Simulation summary

Calculations on monoclinic Ta₂HfNbV₂C₄ in Pm, monoclinic (superlattice, 1/1 stacking) with r²SCAN yield an energy of formation of -0.7 eV/atom.